Simulation summary

At the PBEsol level, a neutral interstitial Li atom (Liᵢ) in MgCu₂GeTe₄ (I-4, No. 82) (32-atom supercell) shows a largest shift of a host atom of 0.264 Å.

According to PBEsol, GaAl3P3As (R3m) has a theoretical smallest direct gap of 1.691 eV.